Computed values

## HfNi2Si2 (space group I4/mmm), Cd substituting for Ni, 1 in 10
r2SCAN results
length of lattice vector a: 3.742 angstrom
c: 9.831 angstrom
average distance from the dopant site to its 4 nearest neighbors: 2.460 angstrom
lattice volume change on a per-atom basis: 3.197 %

## Fe<sub>3</sub>Ir (space group R-3m), Pt<sub>Ir</sub>, 1 out of 8
PBEsol+DMFT results
maximum long-time d-shell magnetic moment in the paramagnetic phase: 2.246 μB
largest equal-time local magnetic moment of any d shell: 2.596 μB

## SrAuCuGe<sub>2</sub> (space group I-4m2), Sn<sub>Ge</sub>, 1 out of 10
optB88-vdW results
remark: doubtful: it includes the strain energy of another functional's geometry
substitution energy E<sub>sub</sub>: 0.15 eV

## WMoGeSi<sub>3</sub> (space group P4mm)
r²SCAN+rVV10 results
electronic density of states near the Fermi level (within about 0.4 eV): 0.117 states/eV per atom

## Bi2O2Te (space group I4/mmm)
HSE12s results
electronic density of states near the Fermi level (within about 0.4 eV): 0.029 states/eV per atom

## BaPt<sub>2</sub>AsSb(100) (space group P2<sub>1</sub>/m), 9.4-Å-thick slab
PBEsol results
E<sub>vac</sub> − E<sub>F</sub>: 3.82 eV

## Pb<sub>4</sub>SnSeTe<sub>4</sub>(110) (space group I4mm), 6.4-Å-thick slab
HSE06 results
E<sub>vac</sub> − E<sub>CBM</sub>: 3.26 eV

## Zr<sub>4</sub>CN<sub>3</sub> (space group P4/mmm), B<sub>C</sub>, 1 out of 4
r²SCAN+D3(BJ) results
electronic density of states near the Fermi level (within about 0.4 eV): 0.284 states/eV per atom

## RhSn<sub>2</sub>, (101) thin film, roughly 11 Å in thickness, outermost Sn sites occupied by Pb
r2SCAN results
calculated band gap: 0.00 eV

## Ag<sub>2</sub>GaAlO<sub>4</sub> (space group I-4), neutral V<sub>Ag</sub> (site 2 of 2), vs. pure elements, 32 atoms/cell
BEEF-vdW results
remark: doubtful: it includes the strain energy of another functional's geometry
E<sub>form</sub>: 0.78 eV

## La<sub>2</sub>Rh<sub>3</sub>Ge(10-10) (space group P6<sub>3</sub>/mmc), 9.7-Å-thick slab
HSE06 results
remark: doubtful: it includes the strain energy of another functional's geometry
γ<sub>surf</sub>: 1.19 J/m^2

## InGa7As3Sb5 (space group Pm), neutral As vacancy (site 2 of 3), 32-atom cell
PBEsol results
calculated ε(lowest unoccupied) − ε(highest occupied): 0.000 eV

## VPd<sub>9</sub>Zn<sub>2</sub> (space group P4/mmm)
BEEF-vdW results
electronic density of states near the Fermi level (within about 0.4 eV): 0.901 states/eV per atom

## InSn<sub>2</sub>, (001) thin film, film thickness ~7 Å
HSE06 results
remark: doubtful
electronic density of states near the Fermi level (within about 0.2 eV): 0.654 states/eV per atom

## HfO<sub>2</sub>(001) (space group Pbcn), 10.4-Å-thick slab
LDA results
E<sub>vac</sub> − E<sub>CBM</sub>: 3.14 eV
experiment: HfO2 (phase not stated): electron affinity 2.7 eV

## Ge<sub>3</sub>Si<sub>3</sub>N<sub>8</sub> (space group Cc), neutral V<sub>N</sub> (site 6 of 8), 28-atom supercell
r2SCAN results
avg. 1NN radial relaxation around the defect (+ outward, − inward): -0.070 angstrom
maximum change in position of a host atom: 0.214 angstrom

## Ga<sub>2</sub>Al<sub>2</sub>TeSe<sub>5</sub> (space group P1)
PET-OMat-S (machine-learned potential) results
bulk modulus B<sub>0</sub>: 27 GPa

## Ca<sub>3</sub>Ag<sub>2</sub>AuPSb<sub>2</sub> (space group Amm2)
PET-OMat-S (machine-learned potential) results
remark: doubtful: the cell and its end members may not have kept one structure
formation energy referenced to the P-62m phases of Ca<sub>3</sub>Ag<sub>3</sub>PSb<sub>2</sub> and Ca<sub>3</sub>Au<sub>3</sub>PSb<sub>2</sub>: 0.532 meV per atom

## YSeF (space group P63/mmc), (11-20) surface, 9.9 Å film
HISS results
remark: doubtful: it includes the strain energy of another functional's geometry
γ<sub>surf</sub>: 0.78 J/m^2

## HfZr<sub>2</sub>TiN<sub>2</sub> (space group Amm2)
MACE-MPA-0 (machine-learned potential) results
average volume per atom: 15.1 Å3/atom

## BiSbO<sub>4</sub> (space group I4<sub>1</sub>/a)
PBEsol results
remark: doubtful: the cell is unstable against strain in DFT
C<sub>11</sub>: 192.2 GPa
C<sub>12</sub>: 151.3 GPa
C<sub>13</sub>: 79.24 GPa
C<sub>33</sub>: 166.1 GPa
C<sub>44</sub>: 22.77 GPa

## CoAlF6 (space group R-3)
PBEsol results
bulk modulus B<sub>0</sub>: 33 GPa

## LiAg5Sc2Bi4 (space group C2/m)
PET-MAD-S 1.6 (machine-learned potential) results
average volume per atom: 22.5 Å3/atom

## BaSrZn2 (space group R3m), neutral Zn vacancy (site 2 of 2), 28-atom cell, from the pure elements
HSE06 results
remark: doubtful: it includes the strain energy of another functional's geometry
E<sub>form</sub>: 0.76 eV